| Compound | Symmetry | System | Method | RPA-corrected palladium vacancy formation energy [eV] |
|---|---|---|---|---|
| MgPd2Cu | I4/mmm | neutral Pd vacancy | r2SCAN with the RPA's correction | 1.47 |
| tetragonal AgPd₂Mg | No. 139 | neutral Pd monovacancy | r2SCAN with the RPA's correction | 1.45 |